formula; symmetry; case; method; remark; result; experiment
V2WMoS8; Pmm2; +3% biaxial strain in the (010) plane, other dimensions held; PBE+D3(BJ); doubtful; DOS within ~0.4 eV of EF 0.457 states/eV per atom; -
Ag1 Ni1; P4/mmm; -; GGA-PBEsol; -; "unit cell dimension a 2.693 angstrom; c-axis lattice parameter 3.711 angstrom; mass density 10.28 g cm⁻³; average distance from each atom to its closest neighbor 2.659 angstrom; shortest interatomic distance involving Ag 2.659 angstrom"; -
beta-trisilicon tetranitride; -; P = 3 GPa; GGA-PBEsol; -; "unit cell dimension a 7.595 angstrom; c-axis lattice parameter 2.900 angstrom; mass density 3.215 g cm⁻³; average distance from each atom to its closest neighbor 1.730 angstrom; shortest Si–neighbor distance in the first coordination shell 1.727 angstrom; d_max from Si to its first coordination shell 1.735 angstrom"; Si3N4 (β, P63/m) at ambient pressure: a = 7.608, c = 2.911 Å, density 3.187 g/cm³ (theoretical density from lattice)
Sc3In2N5; C2/m; -; GGA-PBEsol; -; "unit cell dimension a 10.65 angstrom; b 3.222 angstrom; c-axis lattice parameter 7.834 angstrom; mass density 6.135 g cm⁻³; average distance from each atom to its closest neighbor 2.235 angstrom; conventional unit cell angle β 119.0 °"; -